DFT results

Compound & Space group & Functional & Remark & E$_{form}$ [eV/atom] \\
\hline
Y5Sc4Rh4 & I4/m & PBEsol & - & -0.57 \\
Ca3 In4 Mg1 & P4/mmm & MACE-MPA-0 (machine-learned potential) & - & -0.38 \\
Ca1 Cu3 Pd1 Zn2 & Fmm2 & r²SCAN & - & -0.26 \\
HfMn4P2 & P42/mnm & r²SCAN & - & -0.51 \\
Ga1 Si1 Sr1 & P-6m2 & r²SCAN & - & -0.55 \\
Hf4 S1 Se3 Te4 & Cm & LDA & doubtful: it includes the strain energy of another functional's geometry & -1.12 \\
Ga2Al2NP3 & Cm & r2SCAN+SOC & - & -0.63 \\
HfTi2CrC4 & C2/m & HSE06 & doubtful: it includes the strain energy of another functional's geometry & -0.61 \\